compound & symmetry & case & functional & volume [Å³ per atom] \\
\hline
trigonal PbCdTe$_{2}$ & P3m1 & external pressure of 2 GPa & PET-OMAD-S+D3(BJ) (machine-learned potential) & 35.9 \\
tetragonal CSi$_{9}$ & I$\bar{4}$ & - & DFT (PBE) & 17.9 \\